DFT results

1. LaGaAl3 (I4mm, No. 107), (100) facet, 8.5 Å film: WC density of states N(E) averaged over approximately EF ± 0.2 eV 0.479 states/eV per atom
2. Sc2MoMn (P4mm): PBEsol ΘD (elastic) 380.2 K